## monoclinic ordered MgTe0.5Se2.5 (C2/c, no. 15)
DFT (r2SCAN) results
formation energy per atom: -0.6 eV per atom